Compound  Space group  Functional  Volume per atom [Å³/atom]
AuAg4  I4/m  DFT-PBEsol  16.7